{"formula": "Au1 Cs5 O2 Te1", "sg": "P4/mmm, No. 123", "xc": "HSE", "theoretical band-gap energy [eV]": 2.21}
{"formula": "Ge1 Sb1 Se3", "sg": "R-3, No. 148", "xc": "r2SCAN+D3(BJ)", "theoretical band-gap energy [eV]": 0.36}
{"formula": "Ag1 Au1 I2", "sg": "P6_3/mmc, No. 194", "xc": "HSE", "theoretical band-gap energy [eV]": 2.17}
{"formula": "La1 Mg1 Pd2 Si1", "sg": "I-4m2, No. 119", "case": "using the MgLaPd2Ga cell parameters", "xc": "GGA-PBEsol", "theoretical band-gap energy [eV]": 0.00}
{"formula": "Ag2 Cl6 Ge1 Pb1", "sg": "R3, No. 146", "xc": "EV93", "theoretical band-gap energy [eV]": 3.55}
{"formula": "Ni1 Pd1 Sn1", "sg": "P4/nmm, No. 129", "xc": "r2SCAN+rVV10", "theoretical band-gap energy [eV]": 0.00}
{"formula": "ordered Hf0.5Ti0.5Te2", "sg": "P2/m, No. 10", "case": "external pressure of 3 GPa", "xc": "r2SCAN+D3(BJ)", "theoretical band-gap energy [eV]": 0.00}
{"formula": "Al1 Ga2 In1 N2 Sb2", "sg": "Pm, No. 6", "xc": "HISS", "theoretical band-gap energy [eV]": 0.00}